Calculated properties

At the r2SCAN+rVV10 level, the etch step (*O)2SiF2 + PF5(g) → (*O)SiF3 + *OPF4 (PF5 breaking the Si-O back bond; once the site has reacted with 1 HF) on a-SiO2 with 4.1 surface OH sites per nm² (Si site with initial bond lengths Si-F 1.57, 1.58 Å and Si-O 1.59, 1.61 Å, breaking the 1.59 Å bond, 1.45 nm² cell) (remark: one patch of a glass that a learned potential made; one site of one small amorphous model; the surface is metastable, as it has a lower form) shows a zero-point correction to the activation barrier (from the adsorbed state) of 0.00 eV, a zero-point correction to the transition-state energy (relative to the separated reactants) of 0.03 eV, a zero-point correction to the adsorption energy before reaction of 0.02 eV and a zero-point correction to the reaction energy (from the separated reactants to the product) of 0.01 eV. According to r2SCAN+rVV10, the etch step (*Si)Ge(OH)3 + HF(g) → *SiH + GeF(OH)3(g) (HF breaking the last Ge-Si back bond) on Si(111) with a monolayer of H (one on each outermost Si atom) (lateral cell size: 1.15 nm²) has a zero-point correction to the activation barrier (from the adsorbed state) of -0.12 eV, a zero-point correction to the transition-state energy (relative to the separated reactants) of -0.03 eV, a zero-point correction to the adsorption energy before reaction of 0.1 eV and a zero-point correction to the reaction energy (from the separated reactants to the separated products) of -0.01 eV. According to r2SCAN+rVV10, the reaction Ge2H6(g) → GeH3* + GeH3* (dissociative adsorption; GeH3 goes to the Ge atom and GeH3 to the Si atom) at two neighbouring rebonded atoms at a step's foot (bare Si and bare Ge) on stepped Si(001)-(2×1) with rebonded SB steps, H-terminated except at the reaction site (4.73 nm² simulation cell) has a zero-point correction to the activation barrier (from the adsorbed state) of -0.05 eV, a zero-point correction to the transition-state energy (relative to the separated reactants) of -0.05 eV and a zero-point correction to the adsorption energy before reaction of 0.00 eV. At the r2SCAN+rVV10 level, the ligand transfer O* + CCl4 → O-CCl3* + Cl*, which hands Cl to a top Ga atom (originally bonded to 3 O) on bare beta-Ga2O3(010) (in-plane supercell area: 1.37 nm2) (remark: its electronic state is in doubt; the surface is metastable, as it has a lower form) shows a zero-point correction to the activation barrier (from the adsorbed state) of -0.01 eV and a zero-point correction to the transition-state energy (relative to the separated reactants) of 0.02 eV. At the r2SCAN+rVV10 level, the etch step (*Ge)GeF3 + HCl(g) → *GeH + GeClF3(g) (HCl breaking the last Ge-Ge back bond; once the site has reacted with 2 HF) on germanium (100) surface in the 2×1 reconstruction with one hydrogen atom at each end of every dimer (lateral cell size: 1.28 nm²) (remark: other bonds change too) shows a zero-point correction to the activation barrier (from the adsorbed state) of -0.08 eV and a zero-point correction to the transition-state energy (relative to the separated reactants) of -0.04 eV. According to r2SCAN+rVV10, the reaction CH3* + H* → CH4(g) (recombinative desorption) at an atom of a step's edge and the lower terrace's nearest (Si-CH3 and C-H) on 4H-SiC(000-1) with bilayer-height steps and H termination away from the reaction site (2.62 nm² simulation cell) has a zero-point correction to the activation barrier of -0.13 eV. At the r2SCAN+rVV10 level, the reaction Si2H6(g) → SiH3* + SiH3* (dissociative adsorption) at the two atoms of one dimer (bare Si and bare Si) on H-precovered Si(001)-(2×1), reaction site excepted, with one Sb atom as the nearest non-bonded top-layer neighbour of like type (Sb not H-terminated, 2.36 nm² slab cell) shows a zero-point correction to the activation barrier (from the adsorbed state) of -0.07 eV, a zero-point correction to the transition-state energy (relative to the separated reactants) of -0.04 eV, a zero-point correction to the adsorption energy before reaction of 0.03 eV and a zero-point correction to the reaction energy (from the separated reactants to the product) of 0.05 eV. According to r2SCAN+rVV10, the reaction NH3(g) + CH3* → NH2* + CH4(g) (exchange with a surface group; the molecule's H atom bonds to the surface group's C atom, and the rest of the molecule stays on the surface) at a surface Ga atom on otherwise bare GaN(11-20) (with an H-terminated N neighbour, 1.14 nm² supercell) (remark: the saddle covers only part of the step) has a zero-point correction to the activation barrier (from the adsorbed state) of -0.17 eV and a zero-point correction to the transition-state energy (relative to the separated reactants) of -0.03 eV. According to r2SCAN+rVV10, the etch step (*Cl)(*O)2ZnCl → the surface without it + ZnCl2(g) (ZnCl2 leaving; once the site has reacted with 2 HCl) on bare a-InGaZnO4 (in-plane supercell area: 1.16 nm2) (remark: one patch of a glass that a learned potential made; the saddle covers only part of the step) has a zero-point correction to the activation barrier of 0.00 eV. According to r2SCAN+rVV10, the reaction Ge2H6(g) → GeH3* + GeH3* (dissociative adsorption) at the two atoms of one dimer (bare Si and bare Si) on Si0.25Ge0.75(001)-(2×1) with H background coverage around the reaction site (2.51 nm² simulation cell) (remark: one random arrangement of the alloy) has a zero-point correction to the activation barrier (from the adsorbed state) of -0.05 eV, a zero-point correction to the transition-state energy (relative to the separated reactants) of -0.04 eV and a zero-point correction to the adsorption energy before reaction of 0.01 eV. At the r2SCAN+rVV10 level, the ligand transfer F* + HCl → Cl* + HF, which hands Cl to the added Al atom (originally bonded to 5 F) on α-AlF3(01-12) with a single AlF3 ad-unit (in-plane supercell area: 1.92 nm2) shows a zero-point correction to the activation barrier (from the adsorbed state) of -0.05 eV, a zero-point correction to the transition-state energy (relative to the separated reactants) of 0.00 eV, a zero-point correction to the adsorption energy before reaction of 0.05 eV and a zero-point correction to the reaction energy (from the separated reactants to the separated products) of 0.04 eV. At the r2SCAN+rVV10 level, the reaction O-H* + HfCl4 → O-HfCl3* + HCl (first ligand exchange) on hydroxylated anatase TiO2(001), with 4.7 terminal OH per nm² (1.28 nm² cell) shows a zero-point correction to the activation barrier (from the adsorbed state) of -0.13 eV, a zero-point correction to the transition-state energy (relative to the separated reactants) of -0.07 eV, a zero-point correction to the adsorption energy before reaction of 0.07 eV and a zero-point correction to the reaction energy (from the separated reactants to the separated products) of -0.08 eV.